We ran MACE-MPA-0 (machine-learned potential) on tetragonal La3Ga2 (space group I4/mmm) (remark: doubtful: it relaxed to a cell whose proportions differ from the given one's by over 8%) and found that its min. optical phonon freq. at Γ (imag. as negative) is 47.33 cm-1.
When trigonal Y2CN2O2 (space group P-3m1) (+6.75% shear strain between [11-20] and [1-100]) is calculated with PBEsol, the min. optical phonon freq. at Γ (imag. as negative) is 118.4 cm-1, the average high-frequency dielectric constant is 4.134 and the polarization-averaged long-wavelength refractive index is 2.033.